crystal  space group  system  theory  result
IrAsTe  Pca21  -1.5% uniaxial strain along [010]  HSE06 hybrid DFT  longest distance from Te to its first shell of neighbours 2.636 Å; mean transverse strain 0.261 %
Sn₄Se₃Te  -  2D sheet, +1.5% equibiaxial in-plane strain  HSE06 hybrid DFT  mean distance to the nearest neighbour 2.731 Å; height between the outermost atoms 2.935 Å; shortest distance from Te to its first shell of neighbours 2.901 Å; longest distance from Te to its first shell of neighbours 3.491 Å
AgCd₂AlS₄  Aem2  -  r2SCAN meta-GGA  volume 23.3 Å³ per atom
Ti₆N₆TeS₂  P3̄1m  -  AM05  energy of formation -1.47 eV per atom